- CsRbK4O2Cl2 in No. 83: MACE-MPA-0+D3(BJ) (machine-learned potential) compression modulus 25 GPa
- BaY2O2 in No. 139, (100)-oriented surface, 7.9 Å film: GGA-PBEsol WF 2.42 eV
- Na2AuCoO4 in No. 38, (010)-oriented surface, 5.4 Å film: HSE06 hybrid DFT (remark: not the ground state) IP 5.47 eV
- CaPdNi2 in No. 166: HSE06 hybrid DFT D(E) averaged from about 0.4 eV below to about 0.4 eV above E_F 0.300 states/eV per atom, degree of spin polarisation around E_F -29.72 %, maximum local spin moment 0.714 μ_B
- GaAl2P2Sb in No. 8: GGA-PBEsol compression modulus 73 GPa
- BaZnIn3 in No. 107: MS0 D(E) averaged from about 0.4 eV below to about 0.4 eV above E_F 0.350 states/eV per atom
- PdAgSb4 in P4/mmm: WC D(E) averaged from about 0.4 eV below to about 0.4 eV above E_F 0.419 states/eV per atom
- La5Ru2 in No. 2, substitutional gold on the ruthenium site (Au_Ru), 1 in 8: r2SCAN meta-GGA D(E) averaged from about 0.4 eV below to about 0.4 eV above E_F 0.964 states/eV per atom
- Sc6GeS5 in C2/m, (010) surface, 5.5 Å film: HSE06 hybrid DFT calculated band gap E_g 0.00 eV
- Zr3NbS8 in No. 166, neutral sulfur self-interstitial (S_i), 24-atom cell: GFN1-xTB (tight binding) D(E) averaged from about 0.4 eV below to about 0.4 eV above E_F 0.705 states/eV per atom
- Ba2Ti3Se8 in No. 12: GGA-PBEsol mean atomic volume 27.3 Å³ per atom
- Tl2PdClBr3 in No. 38: PET-OMat-S (machine-learned potential) isotropic shear modulus μ (Hill approximation) 5.52 GPa, polycrystalline Young's modulus (Hill) 14.32 GPa, Voigt-Reuss-Hill Poisson ratio ν_VRH 0.297, polycrystalline longitudinal elastic wave velocity v_l 1.908 km/s, S-wave velocity of the polycrystalline material 1.025 km/s, Θ_D (elastic) 103.5 K